## a-SiO2 (4.1 OH/nm²), reaction [C11H19O2]* + Ru(EtCp)2 → EtCp* + [C11H19O2]Ru(EtCp)* (Ru(EtCp)2 = bis(ethylcyclopentadienyl)ruthenium) at a full inhibitor layer of 2,2,6,6-tetramethyl-3,5-heptanedione (enol) (bound by Hthd + OH* → C11H19O2* + H2O; 1.4 per nm²), less one molecule per cell,, 1.45 nm² slab cell, gas phase at 10 Pa
transition-state theory on rev-vdW-DF2//r2SCAN+rVV10 results
remark: not checked against measurements; from a constrained structure, not a true saddle; one patch of a glass that a learned potential made; the slab has a lower form; with estimated vibrations
decadic logarithm of the rate coefficient in s⁻¹ for reaction out of the adsorbed state at 250 °C: -47.8

## a-Al2O3 (7.2 OH/nm²), reaction O-[C4H12NSi]* + Mo(NMe2)4 → O-Mo(NMe2)3* + [C4H12NSi]NMe2 (Mo(NMe2)4 = tetrakis(dimethylamido)molybdenum) at a full inhibitor layer of bis(dimethylamino)dimethylsilane (bound by SiMe2(NMe2)2 + H* → SiC4H12N* + C2H7N; 1.8 per nm²), 1.11 nm² slab cell, gas phase at 10 Pa
transition-state theory on rev-vdW-DF2//r2SCAN+rVV10 results
remark: not checked against measurements; an unconfirmed saddle; its electronic state is in doubt; one patch of a glass that a learned potential made; the slab has a lower form; with estimated vibrations
decadic logarithm of the rate coefficient in s⁻¹ for reaction out of the adsorbed state at 250 °C: -16.8

## bare Ru(0001), reaction [C5H14NSi]* + AlMe3 → Me* + [C5H14NSi]AlMe2* (AlMe3 = trimethylaluminium) at a full inhibitor layer of (dimethylamino)trimethylsilane (bound by SiMe3(NMe2) → SiC5H14N* + ½ H2; 1.9 per nm²), 1.57 nm² cell, gas at 10 Pa
transition-state theory on optB88-vdW//r2SCAN+rVV10 results
remark: not checked against measurements; an unconfirmed saddle; with estimated vibrations
decadic logarithm of the rate coefficient in s⁻¹ for reaction out of the adsorbed state at 250 °C: -1.6

## bare Cu(111), reaction toluidine → C7H8N* + H* (by N-H scission; toluidine = p-toluidine), 0.88 nm² cell, gas at 10 Pa
transition-state theory on rev-vdW-DF2//r2SCAN+rVV10 results
remark: this method missed its lab check on sticking probabilities
decadic logarithm of the rate coefficient in s⁻¹ for reaction out of the adsorbed state at 250 °C: 0.5

## a-HfO2 (6.7 OH/nm²), reaction [C2H3O2]* + HfCp2Me2 → Me* + [C2H3O2]Hf(C5H5)2Me* (HfCp2Me2 = bis(cyclopentadienyl)dimethylhafnium) at a full inhibitor layer of acetic acid (bound by AcOH + OH* → C2H3O2* + H2O; 6.7 per nm²), less one molecule per cell,, 1.19 nm² slab cell, gas phase at 10 Pa
transition-state theory on HSE06-D3(BJ)//r2SCAN+rVV10 results
remark: not checked against measurements; an unconfirmed saddle; one patch of a glass that a learned potential made; with estimated vibrations
decadic logarithm of the rate coefficient in s⁻¹ for reaction out of the adsorbed state at 250 °C: -4.0

## bare W(110), reaction [C5H13O2Si]* + Mo(CO)6 → [C5H13O2Si]Mo(CO)5* + CO at a full inhibitor layer of trimethoxy(propyl)silane (bound by Si(nPr)(OMe)3 → SiC5H13O2* + CH2O* + ½ H2; 2.0 per nm²), 1.48 nm² cell, gas at 10 Pa
transition-state theory on optB88-vdW//r2SCAN+rVV10 results
remark: not checked against measurements; an unconfirmed saddle; with estimated vibrations
decadic logarithm of the rate coefficient in s⁻¹ for reaction out of the adsorbed state at 250 °C: -5.3

## amorphous MoO3 with 4.1 OH/nm² (model of the native oxide on Mo), reaction Hf(OiPr)4 → Hf(OiPr)3* + OiPr* (Hf(OiPr)4 = tetraisopropoxohafnium), 1.46 nm² slab cell, gas phase at 10 Pa
transition-state theory on optB88-vdW//r2SCAN+rVV10 results
remark: r2SCAN+rVV10 missed its lab check on sticking probabilities; from a constrained structure, not a true saddle; includes a rearrangement of the surface; one patch of a glass that a learned potential made; with estimated vibrations
decadic logarithm of the rate coefficient in s⁻¹ for reaction out of the adsorbed state at 250 °C: 9.3

## non-crystalline Si3N4 with 4.3 surface NH2 and 4.3 surface NH per square nanometer, reaction MeSO3H → O3SMe* + H* (by O-H scission, opening one of the surface's Si-N bonds; MeSO3H = methanesulfonic acid), 1.16 nm² slab cell, gas phase at 10 Pa
transition-state theory on HSE06-D3(BJ)//r2SCAN+rVV10 results
remark: r2SCAN+rVV10 missed its lab check on sticking probabilities; a higher saddle may lie on the way; its edge-sharing tetrahedra may be unusually reactive; one patch of a glass that a learned potential made; the slab has a lower form; with estimated vibrations
decadic logarithm of the rate coefficient in s⁻¹ for reaction out of the adsorbed state at 250 °C: 11.8